DFT results

Calculations on AlIn2Sc (space group P4/mmm) with r²SCAN (remark: metallic, and in good metals electrons carry most of the heat) yield an electronic contribution to the thermal conductivity at 300 K (Wiedemann–Franz law) of 60 W/mK, a ratio of bulk to shear moduli (K/G) of 1.82, a longitudinal sound velocity of 4.56 km s⁻¹, a transverse sound velocity of 2.57 km s⁻¹, a Debye velocity of 2.86 km s⁻¹, a Debye temperature (ΘD) of 310 K and a minimal lattice thermal conductivity (k_min) of 0.72 W/mK.